With PBEsol, we obtain for MnPd5Sb [P4/mmm] an elastic stiffness constant C$_{44}$ of 86.31 GPa, a VRH Poisson's ratio of 0.332, a polycrystalline longitudinal sound velocity of 4.846 km/s, a polycrystalline shear wave velocity of 2.431 km/s and a Debye temperature from elastic constants of 320.9 K. Calculations on tetragonal ZrNbSi$_2$P$_2$ [P4mm] with PET-OMAD-S (machine-learned potential) yield an elastic stiffness constant C$_{44}$ of 69.64 GPa, a VRH Poisson's ratio of 0.239, a polycrystalline longitudinal sound velocity of 7.059 km/s, a polycrystalline shear wave velocity of 4.134 km/s and a Debye temperature from elastic constants of 544.4 K. With MACE-MPA-0 (machine-learned potential), we obtain for CrNi5Cu2 [I4/mmm] an elastic stiffness constant C$_{44}$ of 122.8 GPa, a VRH Poisson's ratio of 0.284, a polycrystalline longitudinal sound velocity of 5.874 km/s, a polycrystalline shear wave velocity of 3.228 km/s and a Debye temperature from elastic constants of 477.4 K. With PET-OMat-S (machine-learned potential), we obtain for NaLiNb2Te4 [P-3m1] (on the lattice of NaLiNb2Se4) an elastic stiffness constant C$_{44}$ of 80.88 GPa, a VRH Poisson's ratio of 0.330, a polycrystalline longitudinal sound velocity of 4.995 km/s, a polycrystalline shear wave velocity of 2.518 km/s and a Debye temperature from elastic constants of 311.0 K.